Within r2SCAN, trigonal NaCaAlF6 (sodium calcium aluminum fluoride) [P321, trigonal] is found to have a shear modulus μ of 26 GPa and a Young's modulus E of 69 GPa.

orthorhombic Hf11TiO12N8 [Pmm2, orthorhombic] was studied in r2SCAN, where its shear modulus μ equals 80 GPa and its Young's modulus E equals 211 GPa.

tetragonal CaLa5S8 (calcium lanthanum sulfide) [I-4, tetragonal] was studied in r2SCAN, where its shear modulus μ equals 34 GPa and its Young's modulus E equals 87 GPa.

Th5Ge4As [I4/m] was studied in r²SCAN+rVV10, where its shear modulus μ equals 54 GPa and its Young's modulus E equals 137 GPa.

rhombohedral BSe [R-3m, rhombohedral] was studied in r²SCAN+D4, where its shear modulus μ equals 38 GPa and its Young's modulus E equals 91 GPa.

orthorhombic Nb2Pt3 intermetallic [Immm, orthorhombic] was studied in r²SCAN+rVV10, where its shear modulus μ equals 114 GPa and its Young's modulus E equals 298 GPa.

Mn2Rh [Cmcm] was studied in r²SCAN+rVV10, where its shear modulus μ equals 85 GPa and its Young's modulus E equals 211 GPa.

orthorhombic TmRuSn2 intermetallic [Cmcm, orthorhombic] was studied in r2SCAN, where its shear modulus μ equals 45 GPa and its Young's modulus E equals 119 GPa.

Within r²SCAN+U, orthorhombic YFeO3 is found to have a shear modulus μ of 91 GPa and a Young's modulus E of 236 GPa.

Within r²SCAN+rVV10, YMgGa [P-62m] is found to have a shear modulus μ of 55 GPa and a Young's modulus E of 129 GPa.

ScNbNi2Sn2 [R3m] was studied in r²SCAN+rVV10, where its shear modulus μ equals 80 GPa and its Young's modulus E equals 199 GPa.

Within r2SCAN, Mn2Pd9Tl [P4/mmm] is found to have a shear modulus μ of 48 GPa and a Young's modulus E of 130 GPa.